At the r2SCAN+rVV10 level, the reaction O-H* + Hf(NMe2)4 → O-Hf(NMe2)3* + HNMe2 (Hf(NMe2)4 = tetrakis(dimethylamido)hafnium) at a full inhibitor layer of (dimethylamino)dimethyl(3,3,3-trifluoropropyl)silane (bound by SiMe2(C2H4CF3)(NMe2) + H* → SiC5H10F3* + C2H7N; 1.7 per nm²) on amorphous HfO2 with 6.7 OH per nm² (1.19 nm² cell) (remark: a surface atom is drawn up, over an unknown barrier; one patch of a glass that a learned potential made) shows a TS bond length of the reacting H–N pair of 1.49 angstrom, a TS bond length of the reacting Hf–O pair of 2.33 angstrom, a TS bond length of the reacting O–H pair of 1.09 angstrom and a TS bond length of the reacting Hf–N pair of 2.22 angstrom.